{"compound": "InGaAl2O6", "space_group": "R3", "method": "WC", "theoretical smallest valence-to-conduction band gap at the same k-point [eV]": 3.003}
{"compound": "CdMgS₄Zn₂", "space_group": "Pm", "system": "cell parameters taken from MgCdZn₂Se₄", "method": "RPBE+D3", "theoretical smallest valence-to-conduction band gap at the same k-point [eV]": 1.635}